DFT results

Ba6 Ni2 O7 Si1 (space group P1, triclinic), dopant pair: middle; r2SCAN+rVV10 (remark: doubtful: it includes the strain energy of another functional's geometry); energy of the pair relative to the two isolated defects -1.532 eV
Ge2 Pt2 Sm1(100) surface (space group P4/nmm, tetragonal), 4.3 Å thick layer; DFT (PBEsol); nearest-neighbor distance averaged over all atoms 2.563 Å; height difference between the highest and lowest nuclei in the film 2.810 Å; minimum nearest-neighbour distance 2.455 Å
Ag1 C1 N1 S1 (space group Pnnm, orthorhombic), germanium on the nitrogen site, 1 of 8 replaced; PET-OMat-S (machine-learned potential); substitution energy E_sub 2.8 eV
Au1 Ca2 Ga4 Pd3 (space group P-4m2, tetragonal), neutral gold-on-calcium antisite, cell size N_atoms = 30; HSE06 hybrid DFT; density of states within about 0.4 eV of the Fermi energy 0.390 states/eV per atom
Al2 Cu5 Si1(100) surface (space group I4/mmm, tetragonal), 5.6 Å thick layer; HSE06 hybrid DFT; calculated energy band gap 0.0 eV
As2 Ga5 In2 Sb5 (space group P1, triclinic), silicon on the gallium site (site 2 of 5), 1 of 10 replaced; HSE06 hybrid DFT; calculated occupied-unoccupied gap 0.000 eV
Ti2SiAsTe2, neutral As-on-Ti antisite in a sheet, 24-atom cell; HISS (remark: doubtful); workfunction 4.7 eV
ordered Ge1.5Si1.5C2 (space group C2, monoclinic); r2SCAN+SOC; density of states within about 0.4 eV of the Fermi energy 0.121 states/eV per atom
Al2 Ir1 Mg4 Pt1 (space group P-6m2, hexagonal); DFT (PBEsol); density of states within about 0.4 eV of the Fermi energy 0.448 states/eV per atom
Ag2 As1 O6 V1 (space group P-1, triclinic); HSE06 hybrid DFT; calculated width of the largest electronic gap close to EF 2.906 eV; calculated occupied-unoccupied gap 2.906 eV
ordered Mg0.25Zn0.75Se0.25S0.25Te0.5 (space group C2, monoclinic); r2SCAN meta-GGA; volume per atom 26 Å³/atom
ordered Y6Si0.5Ge0.5Te3Se2 (space group C2/m, monoclinic); r2SCAN meta-GGA; ΔEf -1.7 eV atom⁻¹
MoCo2Pt (space group I-4m2), (100) surface, 5.5 Å film; r2SCAN meta-GGA; workfunction 4.7 eV
triiron silicide (Fe3Si) (space group Fm-3m, cubic), manganese on the iron site (next to 4 Fe and 4 Si), 4.17% Mn-doped; HSE06 hybrid DFT; highest spin magnetic moment among all atomic sites 3.848 Bohr magnetons
Al1 Cu6 (space group R-3m, rhombohedral); BEEF-vdW (remark: doubtful: it includes the strain energy of another functional's geometry); ΔEf 0.0 eV atom⁻¹
V2RhC (space group R3m), (11-20) surface, 5.7 Å film; DFT (PBEsol); E_surf 3.2 J m-2
SbTeI (space group C2/m), neutral Te-on-Sb antisite, 36-atom cell; PBEsol+SOC (remark: doubtful: the moment doesn't fit the electron count, so bands are partly filled on this k-mesh); total magnetic moment per cell 0.817 Bohr magnetons; highest spin magnetic moment among all atomic sites 0.164 Bohr magnetons; largest magnitude of the atomic orbital moment μL 0.029 Bohr magnetons
In3 O2 Ti9 (space group P-3m1, trigonal), neutral vacancy on the oxygen sublattice, cell size N_atoms = 28; DFT (PBEsol); density of states within about 0.4 eV of the Fermi energy 1.110 states/eV per atom
La2 O5 Sr2(001) surface (space group Cmce, orthorhombic), 13.6 Å thick layer; HSE06 hybrid DFT; calculated smallest valence-to-conduction band gap at the same k-point 3.776 eV
F5 Mn1 Rb2 (space group P4/mmm, tetragonal); DFT (PBEsol); calculated width of the largest electronic gap close to EF 1.212 eV; calculated occupied-unoccupied gap 1.032 eV
Al1 Ni5 Se2 (space group I4/mmm, tetragonal), atomically thin sheet, 2-layer; DFT-LDA; workfunction 4.7 eV
Ag2HgSnSe4 (space group Pmn21), Te substituting for Ag, 1 in 8; HSEsol; calculated width of the largest electronic gap close to EF 0.588 eV; calculated occupied-unoccupied gap 0.588 eV; total magnetic moment per cell 1 Bohr magnetons; highest spin magnetic moment among all atomic sites 0.481 Bohr magnetons
YMn2Si (space group R3m), neutral Mn vacancy (site 1 of 2), 32-atom cell, from the pure elements; r2SCAN meta-GGA; E_form 1.0 eV
Ba2 O4 Ta1 (space group I4/mmm, tetragonal); r2SCAN meta-GGA; density of states within about 0.4 eV of the Fermi energy 0.329 states/eV per atom
N1 O2 Ti6(11-20) surface (space group P-31m, trigonal), 7.7 Å thick layer; MGGAC; density of states within about 0.2 eV of the Fermi energy 1.202 states/eV per atom
Au4 Sc5 Zr1(101) surface (space group P4/mmm, tetragonal), 9.8 Å thick layer; mBEEF; density of states within about 0.2 eV of the Fermi energy 1.046 states/eV per atom
Ag1 Bi1 Ni3 Sn2 (space group Cm, monoclinic); PET-OMat-S (machine-learned potential); incompressibility 95 GPa
Mn4FePtNi4 (space group P4/m), (110) surface, 14.1 Å film; DFT (PBEsol); workfunction 4.0 eV
Br1 Li10 N3 (space group P-6m2, hexagonal), neutral vacancy on the lithium sublattice (12-fold site), cell size N_atoms = 28; optB88-vdW+SOC; calculated width of the largest electronic gap close to EF 1.307 eV; calculated occupied-unoccupied gap 0.136 eV
C3 N4 Ti4 V3 (space group R3m, rhombohedral), tin on the titanium site (site 1 of 4), 25% Sn-doped; HSE06 hybrid DFT; density of states within about 0.4 eV of the Fermi energy 0.288 states/eV per atom
Cu2 Pd2 Sn1 (space group C2/m, monoclinic); HSE06 hybrid DFT; calculated energy band gap 0.0 eV
Bi1 Sb1 Sc2 (space group R-3m, rhombohedral), neutral vacancy on the scandium sublattice, 28-atom simulation cell, with respect to the elemental phases; BEEF-vdW (remark: doubtful: it includes the strain energy of another functional's geometry); E_form 2.8 eV